First-principles data

r2SCAN+U gives an interstitial H atom in γ-Fe2O4Si an interstitial hydrogen binding energy of -2.05 eV, a volume occupied by a single inserted H atom of 6.2 Å³ and a ΔM_tot of the cell on adding one H atom of 1 Bohr magnetons.